C54 titanium disilicide, cobalt substituting for titanium (CoTi)
functional: PBEsol
remark: not checked against measurements
hydrostatic strain-induced shift in formation energy at ΔV/V = -1.5%: -106 meV
hydrostatic strain-induced shift in formation energy at ΔV/V = +1.5%: 100 meV
change in defect formation energy at -2% biaxial strain in the (001) plane: -299 meV
change in defect formation energy at +2% biaxial strain in the (001) plane: 190 meV
ΔE^f (σ ∥ [100], ε = -1%): -72 meV
ΔE^f (σ ∥ [100], ε = +1%): 60 meV

bare, unpassivated (110) RuAl, Si atom (in SiH2; bonded to 2 H, and to 2 Ru of the surface) of reacted SiH4 (split into SiH2 (on Ru) and 2 × H (on Ru)), coverage 1.00 per nm²
functional: r²SCAN+rVV10
remark: other products may be lower
bonded Si–H distance: 1.50 Å
closest Si–Ru contact distance to the surface: 2.39 Å
max. Si-Ru bond length (adsorbate-substrate): 2.40 Å
height relative to the topmost heavy atom of the surface before adsorption: 2.0 Å

the reaction SiH* → H* + Si* on Co/Si-terminated CoSi(100)
functional: r²SCAN+rVV10//rev-vdW-DF2
remark: the same calculation in rev-vdW-DF2 missed its lab check; the slab's lower magnetic state isn't used; the top lies below the separated reactants or products
reaction barrier measured from the adsorbed reactant: -0.01 eV

single P-for-Ta substitution 3.7 Å deep in the N-terminated ε-TaN(10-11) slab
functional: r²SCAN+rVV10 on rescaled rev-vdW-DF2 geometries
remark: the same calculation in rev-vdW-DF2 missed its lab check on pure metals; metastable, as a structure with a displaced host atom lies lower
E_form(P_Ta) with respect to PH3(g) − 3/2 H2(g) and solid Ta: 5.87 eV

Rh2Al9 (P2_1/c, monoclinic), r2SCAN structure, axes a < b < c
functional: HSE06 + Boltzmann transport with a constant mean free path
remark: the same calculation in r2SCAN missed its lab check
apparent carrier concentration from the magnitude of the mean Hall coefficient at 295 K: 1.06 ×10²² cm⁻³
μ_Hall/ℓ (T = 295 K, MFP ℓ in nm): 2.16 cm²/(V s)

Ni(tmeda)Cl2 adsorbed on Si-terminated NiSi2(111), tmeda: tetramethylethylenediamine
functional: RPBE//rev-vdW-DF2
remark: the same calculation in rev-vdW-DF2 missed its lab check; may be bound too weakly, as this method favours another spin; some starts fell apart, so it may be short-lived
E_ad (negative = bound): -0.21 eV
E_form (ref. Ni(s), CH4(g), NH3(g), HCl(g), H2(g)): 6.62 eV

vapor-phase ligand metathesis of IrF6 with SiH(CH3)3 giving IrHF5 and SiF(CH3)3
functional: r²SCAN-D4//ωB97X-D3(BJ)
remark: not checked against measurements; strong spin-orbit coupling is left out
enthalpy of reaction at 298 K: -149.8 kJ mol⁻¹

a single Cu adatom on one layer of pseudomorphic Ru on Ir(111)
functional: r²SCAN+rVV10
remark: not checked against measurements; the program warned about an electronic state; the added element's arrangement is assumed
surface migration energy by the hopping mechanism, easiest direction: 0.143 eV

hydroxylated α-Al2O3(0001) with a bridging OH density of 15.3 nm⁻², band of the bend of OH bonded to two Al (the lower in wavenumber of 2 such; 2 modes per cell) at the reacting site before the step O-H* + Hf(OMe)4 → O-Hf(OMe)3* + MeOH, 1.4 nm² cell
functional: r²SCAN+rVV10
remark: such values missed their lab check in r2SCAN+rVV10; less sure, as it couples to atoms that were held
intensity-weighted ⟨ν̃_harm⟩: 791 1/cm
harmonic frequency of the deuterated isotopologue (D replacing H): 623 1/cm

Mo at the Σ13 symmetric tilt grain boundary of hcp Ru with boundary plane (31-40) and tilt axis [0001], most stable site, one solute atom per 0.83 nm²
functional: r²SCAN
minimum Mo-Ru distance from the solute: 2.67 Å
q_Bader of the Mo solute: 0.81 e
Hirshfeld magnetic moment on the Mo solute atom: 0.00 Bohr magnetons
Voronoi atomic volume of segregated Mo: 16.1 Å³

non-crystalline SiO2 with 4.1 surface OH groups per square nanometer, reaction O-H* + Ru(PhEt)(Et-chd) → O-Ru(PhEt)(Et-chd·H)* (Ru(PhEt)(Et-chd) = (1-ethyl-1,4-cyclohexadiene)(ethylbenzene)ruthenium) at a full inhibitor layer of (dimethylamino)trimethylsilane (bound by SiMe3(NMe2) + H* → SiC3H9* + C2H7N; 2.8 per nm²), 1.45 nm² cell, gas at 10 Pa
functional: transition-state theory on r²SCAN+rVV10
remark: not checked against measurements; a higher saddle may lie on the way; a spectator ligand has slipped on or left its metal; an unconfirmed saddle; one patch of a glass that a learned potential made; the slab has a lower form; with estimated vibrations
common logarithm of the rate coefficient for the reverse process (per second) at 250 °C: 5.5

ZrF2 + NH2 dissociation channel of the isolated ZrF2(NH2) molecule
functional: B2GP-PLYP-D3(BJ)//ωB97X-D3(BJ)
remark: not checked against measurements; a ground state's spin is unsure
bond dissociation energy at 0 K: 4.63 eV

pseudomorphic Mo monolayer on W(110)
functional: RPBE
remark: the added element's arrangement is assumed
vacuum work function: 4.37 eV

an extra Sb atom in amorphous Al2O3, mean over cells' lowest sites
functional: DD-PBE0 on r²SCAN geometries
remark: not checked against measurements; a learned potential made the glass
transition level ε(+3/+1) measured from the VBM: 3.67 eV
transition level ε(+1/-1) measured from the VBM: 4.79 eV

initially bare TiN(100), after adsorbing 2.8 O per nm², 0.71 nm² cell
functional: rev-vdW-DF2//r²SCAN+rVV10
remark: a rebuilt layer, which a real surface needn't reach
Φ: 5.70 eV
shift in work function (ΔΦ) caused by the surface modification: 2.51 eV

GaN (wurtzite), Ca content 25% and Ti content 25% of cation sites, stress-free, one quasi-random Ga24Ca12Ti12N48 cell
functional: r²SCAN
remark: not checked against measurements
ε_11^S (static, ⊥ c): 12.21
ε_33^S (static): 14.29